Simulation summary

- Si(100)-(2×1), with one H on each dimer atom, surface Si atom (bonded to 4 Si; 1.2 Å below the surface's top heavy atom; one of 8 alike): r2SCAN+rVV10 shortest Si-Si bond distance 2.35 Å, largest bond length d(Si–Si) 2.38 Å
- bare C54-phase TiSi2(001), surface Si atom (bonded to 3 Si and 4 Ti, and to C of the adsorbate; 0.1 Å above the adsorbate-free surface's top heavy atom) beside intact adsorbed hexafluoroacetylacetone (enol), coverage = 0.64/nm2: r2SCAN+rVV10 (remark: the thin slab distorts; the surface is metastable, as it has a lower form) shortest Si-Si bond distance 2.53 Å, largest bond length d(Si–Si) 2.59 Å, smallest bonded Si–Ti distance 2.61 Å, maximum Si–Ti bond length 2.93 Å, Si–C bond length to the adsorbate 2.05 Å